Calculated properties

compound  symmetry  system  method  remark  result
bare Ru(0001)  -  reaction Hf(NO3)4 → HfN4O12* (with its ring open) at a full inhibitor layer of acetic acid (bound by AcOH → C2H3O2* + ½ H2; 7.6 per nm²), 1.57 nm² cell, gas at 10 Pa  transition-state theory on r²SCAN+rVV10  not checked against measurements; an inhibitor lifts off the surface, over an unknown barrier; includes a rearrangement of the surface; the inhibitors move aside, over an unknown barrier; with estimated vibrations  decadic logarithm of the reaction probability per incident molecule at 250 °C -2.9
bare Mo(110)  -  ordered monolayer of the sulfonic acid C4H10O3S (R-SO3H → RSO3* + ½ H2, R = butyl), 4.09 molecules per nm², 2 per cell  optB88-vdW on rev-vdW-DF2 geometries  not checked against measurements  monolayer formation energy per molecule from the uncoated substrate and the vapor (negative values favorable) -3.00 eV
amorphous SiO2 with 4.1 OH per nm²  -  reaction O-[C5H15N2Si]* + HfCl4 → O-HfCl3* + [C5H15N2Si]Cl at a full inhibitor layer of tris(dimethylamino)(methyl)silane (bound by SiMe(NMe2)3 + H* → SiC5H15N2* + C2H7N; 1.4 per nm²), less one molecule per cell,, 1.45 nm² cell, gas at 10 Pa  transition-state theory on r²SCAN+rVV10  not checked against measurements; one patch of a glass that a learned potential made; the slab has a lower form; with estimated vibrations  log10(r_net / s⁻¹) per site at 150 °C, competing reactions neglected -9.7; log10(r_net / s⁻¹) per site at 250 °C, competing reactions neglected -5.5; log10(r_net / s⁻¹) per site at 350 °C, competing reactions neglected -4.3
Os8Y3B6  Fmmm  r²SCAN geometry, a < b < c setting  PBEsol + Boltzmann transport with a constant mean free path  the same calculation in r2SCAN missed its lab check  effective carrier density derived from the magnitude of the averaged Hall coefficient at 295 K 2.50 ×10²² cm⁻³; Hall mobility at 295 K divided by the mean free path in nm 1.60 cm2/V·s
AlN (wurtzite), In content 8.33% of cation sites  -  unstressed single-domain crystal, disorder represented by a single Al44In4N48 quasirandom cell  DFT-r2SCAN  not checked against measurements  second-order elastic constant C11 384 GPa; second-order elastic constant C12 135 GPa; second-order elastic constant C13 104 GPa; second-order elastic constant C33 371 GPa; second-order elastic constant C44 114 GPa
InGaZnO4 in a low-density amorphous state at 5.53 g/cm³  -  O atom (bonded to 2 Ga and 1 Zn; 3.30 Å from the defect) at interstitial H (charge -1; as a hydroxyl; nearest metals Ga at 2.6 Å, Ga at 2.7 Å, Zn at 2.8 Å, In at 2.9 Å and In at 3.0 Å)  DFT-r2SCAN  not checked against measurements; a learned potential made the glass; metals trap two of the electrons, and in HSE06 such forms are almost never as stable as charge +1; includes a lasting rearrangement of the glass; without the cell's charged background, about 0.2 eV higher per unit of positive charge; with the core hole its sign may differ  initial-state O 1s core-level shift (CLS) from the mean O binding energy in the defect-free film -0.11 eV; initial-state ΔBE(O 1s) vs. the same atom without the defect 0.16 eV
Rh(111) (clean surface)  -  surface Rh atom (bonded to 9 Rh, and to F of the adsorbate; 0.1 Å above the adsorbate-free surface's top heavy atom; one of 3 alike) beside intact adsorbed TiF4, surface concentration Γ = 1.01 nm⁻²  r²SCAN+rVV10  -  shortest Rh–Rh bond 2.66 Å; d_max(Rh–Rh) 2.73 Å; distance from surface Rh to the bonded F atom of the adsorbate 2.19 Å
gas-phase ligand-exchange reaction Rh(CH2CHCH2)3 + SiH2Cl2 → Rh(CH2CHCH2)2Cl + SiH2ClCH2CHCH2  -  -  ωB97M-V//ωB97X-D3(BJ)  not checked against measurements; part of the path wasn't followed, so the barrier may be higher  activation enthalpy at 298 K relative to the separated reactants on the singlet surface 66.2 kJ mol⁻¹
hydroxylated monoclinic HfO2(-111), with 2.3 terminal OH and 2.3 bridging OH per nm²  -  surface Hf atom (bonded to 6 O, and to Cl of the adsorbate; 1.6 Å below the adsorbate-free surface's top heavy atom; one of 2 alike) beside the adsorbed product of the step O-H* + SiCl4 → O-SiCl3* + HCl, coverage 0.76 per nm²  PBEsol ΔSCF on r²SCAN+rVV10 geometries  its lab check passed, but had no case like this; its calibration, in a metal, may not carry over; the product may have lower forms; less sure for a transition metal in a compound  Hf 4f7/2 binding energy (referenced to the vacuum level of the adsorbate-free surface, calibrated to one measured line) 21.19 eV
HfO2 on (001) germanium  -  Ge atom (bonded to 2 O at 1.76 to 1.82 Å and 2 Ge at 2.41 to 2.52 Å; 0.5 Å into the Ge from the interface) in a stack  HSE06 ΔSCF  atoms' shifts narrowly missed their lab check; one small model of the interface  Ge 2p binding energy shift relative to the average inside the Ge layer 0.84 eV
Ti(OiPr)4 adsorbed on bare bixbyite In2O3(111)  -  coverage 0.56 per nm², intact  r²SCAN+rVV10  -  Q_Bader(adsorbate), net 0.01 e; change in vacuum level on adsorption -1.07 eV
otherwise H-terminated Si(001)-2×1  -  band of the antisymmetric deformation of SiH3 bonded to Ge (2 modes per cell) at the reacting site after the step SiH3Cl(g) → SiH3* + Cl* (at the two atoms of one dimer (bare Ge and bare Ge)), 2.4 nm² surface cell  rev-vdW-DF2  not checked against measurements; the product may have lower forms  infrared intensity I⊥ (per cell, field perpendicular to the surface plane) 2.4 km/mol